Computed values

molybdenum monocarbide (MoC) (space group P-6m2), substitutional Pd impurity at the C site by PBEsol on r2SCAN geometries (remark: not checked against measurements) => solution energy of Pd relative to bulk Pd and diamond 6.92 eV
polar orthorhombic (Pca21) HfO2 with Mg on 3.12% of the cation sites and Mo on 3.12% of the cation sites, stress-free, one quasi-random Hf30MgMoO64 cell, uniform polarization reversal with oxygen crossing the cation planes, through Pbcm by r2SCAN (remark: the same calculation in r2SCAN+rVV10 missed its lab check; real films switch at far lower fields) => intrinsic Ec from the steepest slope of the path (forward) 18.7 MV/cm, Ec,int from the path's maximum slope, backward direction 18.9 MV/cm
amorphous SiO2 with 4.1 OH groups/nm², F atom (in F2Si; bonded to Si; one of 2 alike) of the adsorbed product of the step O-H* + O-SiF3* → (O)2SiF2* + HF (earlier: SiF4 binds at O-H and loses F as HF), at a coverage of 0.69/nm² by r2SCAN+rVV10 (remark: one small patch, and a learned potential made the glass; the surface is metastable, as it has a lower form; the product may have lower forms) => d(F–Si) 1.56 Å, Δz above the uppermost heavy atom of the adsorbate-free surface 1.8 Å
dissociation of adsorbed Al(CH3)BrCl into Al(CH3)Br* and Cl* on Al-terminated ZrAl3(110) (D0₂₃ structure) by r2SCAN+rVV10//rev-vdW-DF2 (remark: this method puts whole depositions too far uphill) => ΔE_rxn (species adsorbed separately) 0.00 eV
β-trisilicon tetranitride, substitutional Tc impurity at the Si site, net magnetization 0 μB (q = -1), 1 μB (q = -2) by DD-r2SCAN + one-dimensional multiphonon theory with HSE06 coupling (remark: a lower electronic state was found; the carrier changes its orbital on the way; from an extrapolated curve; such values missed their lab check badly, and real capture can be far faster) => direct nonradiative multiphonon electron capture cross section at T = 300 K, initial charge state -1 1.6e-19 cm²
4H-carborundum, substitutional Cl impurity at the C site next to F in an interstitial position, 4H polytype, charge -1, spin 1/2, on the hexagonal site of C, about C1 symmetry, nucleus: Si with 4 C at 1.85 to 1.88 Å, 2.65 Å from the atom with the most spin by PBEsol on HSE06 geometries (remark: the isotropic part lacks core polarization) => A_iso(²⁹Si) -38.6 MHz, axial spin-dipolar term b of the ²⁹Si A-tensor (A∥ = a_iso + 2b) -1.13 MHz
GaN(0001) surface with Cl at three-quarter coverage with respect to the top Ga layer, one impact of a neutral 5 eV H atom, along the surface normal, aiming point 0.1 Å from the uppermost Ga atom, trajectory missing Cl 1.8 Å above the top by 1.78 Å and Cl 1.8 Å above the top by 1.85 Å, 0 K slab, depth d > 0 below the host's highest atom, d < 0 above it by r2SCAN molecular dynamics (remark: one trajectory, not a mean) => potential energy change ΔV at 0.3 fs along the trajectory -0.03 eV, potential energy change ΔV at 2.3 fs along the trajectory 0.02 eV, potential energy change ΔV at 4.4 fs along the trajectory 0.24 eV, potential energy change ΔV at 6.5 fs along the trajectory 0.67 eV, potential energy change ΔV at 8.7 fs along the trajectory 0.32 eV, potential energy change ΔV at 11.4 fs along the trajectory 4.71 eV
decomposition of surface-bound N2H4 to surface-bound NH2NH and H on Ru(0001) with 5.9 coadsorbed CH3 per nm², 1.02 nm² surface supercell by RPBE//rev-vdW-DF2 (remark: not checked against measurements) => ΔE_rxn (species adsorbed separately) -0.58 eV